First-principles data

Crystal & Space group & System & Theory & Remark & Result \\
\hline
Rh & Fm-3m & F migration by the interstitial mechanism, under 1 bar of F2, as if the solution stayed dilute and no compound formed & PBEsol + harmonic transition-state theory on rescaled r²SCAN geometries and vibrations & not checked against measurements & log10 permeability in atoms/(m·s) at 100 °C -37.2; log10 permeability in atoms/(m·s) at 400 °C -12.8; log10 permeability in atoms/(m·s) at 800 °C -1.4 \\
wurtzite GaN & P6$_3$mc, no. 186 & point defect $\mathrm{Ni_{i}}$, charge +2, spin 1, about C3v symmetry, nucleus: Ga with 4 N at 1.93 to 2.01 Å, 3.93 Å from the atom with the most spin, mean of 3 alike & DD-PBE0 on HSE06 geometries & - & nuclear quadrupole coupling constant (NQCC) of gallium-69 16.8 MHz; spin-up minus spin-down electron count in the atom's Voronoi cell 0.006 electrons \\
amorphous oxide with a metal composition of In:Ga:Zn = 1:1:4 & - & Zn atom (neighbours O at 1.84, 1.88 and 1.90 Å; nearest metal Zn at 2.79 Å; 2.88 Å from the defect) at interstitial H (charge +1; as a hydroxyl; nearest metals Zn at 2.3 Å, Ga at 2.5 Å, Zn at 2.5 Å, In at 2.6 Å and Zn at 2.9 Å) & HSE06 ΔSCF on r²SCAN geometries & not checked against measurements; a learned potential made the glass; includes a lasting rearrangement of the glass; without the cell's charged background, about 0.2 eV higher per unit of positive charge & zinc 2p core-level binding energy minus its mean value in the film without defects 0.86 eV \\
bare Ru(0001) & - & F atom (in F5W; bonded to W, and to Ru of the surface; F-W 2.04 Å, F-surface Ru 2.27 Å; one of 2 alike) of the adsorbed product of the step WF6 → WF5* + F*, coverage 0.99 per nm² & PBEsol ΔSCF on r²SCAN+rVV10 geometries & its lab check passed, but had no case like this; the product may have lower forms & Fermi-referenced F 1s XPS binding energy calibrated to a single measured peak 683.72 eV \\
elementary step SiF$_3$N(CH$_3$)$_2$* → SiF$_2$N(CH$_3$)$_2$* + F* on the Si-terminated (011) surface of PtSi (axes b < a < c) & - & - & harmonic transition-state theory on RPBE//rev-vdW-DF2 & the reactant is unbound in this method, so this means little & decadic logarithm of the forward rate coefficient in s⁻¹ at 200 °C 6.3; decadic logarithm of the forward rate coefficient in s⁻¹ at 300 °C 7.3; decadic logarithm of the forward rate coefficient in s⁻¹ at 400 °C 8.1 \\
near-interface N dangling bond with three Ga back bonds for Si$_3$N$_4$ on polar-oriented GaN & - & Si$_3$N$_4$ on N-face GaN(000-1), 1.0 Å into GaN from interface 2, Fermi energy at the GaN valence band edge, with respect to H$_2$ molecules & HSE06 & one site in one model; a nearby site is lower; a lower state of another sort isn't counted; not checked against measurements & E$_f$ from the H-passivated site, q = 0 2.01 eV \\
wurtzite-structure ZnO with 4.17% of its cation sites occupied by Mg & - & zero external stress, random alloy modelled by one Zn$_{46}$Mg$_2$O$_{48}$ SQS & r2SCAN & not checked against measurements & squared thickness-mode coupling factor k_t² 8.2 % \\
the product complex of the gas-phase ligand exchange WO2Cl2 + Si2H6 → WH(O)2Cl + SiH3SiH2Cl & - & singlet & PBE0-D3(BJ)//ωB97X-D3(BJ) & not checked against measurements & enthalpy minus the summed enthalpies of the isolated reactants, all at 298 K 22.4 kJ mol⁻¹ \\
C$_2$H$_5$* → CH$_3$CH* + H* on Ir(211) & - & - & rev-vdW-DF2 & not checked against measurements & Δ$_r$E for separately adsorbed species -0.52 eV \\
bare Cu(111) & - & reaction TaCl5 → TaCl4* + Cl* at a full inhibitor layer of aniline (bound by aniline → C6H6N* + ½ H2; 5.4 per nm²), less one molecule per cell,, 1.48 nm² cell, gas at 10 Pa & transition-state theory on rev-vdW-DF2//r²SCAN+rVV10 & not checked against measurements; from a constrained structure, not a true saddle; the product can fall back, so it assumes a further step that takes 1 s; the top may be a constrained point on the way into the layer; with estimated vibrations & log10 of net reaction events per site per second at 250 °C, disregarding competing reactions -30.7; log10 of net reaction events per site per second at 400 °C, disregarding competing reactions -26.7; log10 of net reaction events per site per second at 550 °C, disregarding competing reactions -24.1 \\
splitting of a free N$_2$H$_2$ molecule into neutral N$_2$H and H fragments & - & parent molecule: diazene & PBE0-D3(BJ)//ωB97X-D3(BJ) & not checked against measurements & dissociation energy at 0 K 2.50 eV \\
ZrO$_2$ (polar orthorhombic, Pca2_1) with Y on 6.25% of cation sites and O-site vacancies of which 1.56% of O sites are compensating and 1.56% uncompensated & - & zero external stress, single Zr$_{30}$Y$_2$O$_{62}$ SQS cell, concerted ferroelectric switching by O migration across the cation layers via Pbcm & r²SCAN+rVV10 & - & cell volume per cation at the saddle point 33.22 Å³; calculated electronic band gap (at the transition state) 1.11 eV \\